Calculated properties

CrP5O15 (space group #11)
functional: r2SCAN+U+rVV10 shifted to the HSE06 gap
maximum theoretical PV efficiency for a 0.5-micrometer-thick absorber (direct absorption only): 27.6 %

Rb4LiAg3F12 (space group #229)
functional: r2SCAN shifted to the HSE06 gap
maximum theoretical PV efficiency for a 0.5-micrometer-thick absorber (direct absorption only): 27.8 %